Calculated properties

## Pb2Te3 [R-3m, #166]
r2SCAN+rVV10 results
remark: without LO-TO splitting
top optical phonon: 117 cm⁻¹